DFT results

Compound & Symmetry & Functional & ρ [g/cm³] & Formation energy with respect to competing phases [meV per atom] \\
\hline
NdLuF$_{6}$ & Pmc2$_{1}$ & r²SCAN & 7.18 & 17 \\